Computed values

Crystal  Space group  Method  Cell volume per atom [Å3/atom]
CsAsO2  P212121  r2SCAN+rVV10  23.2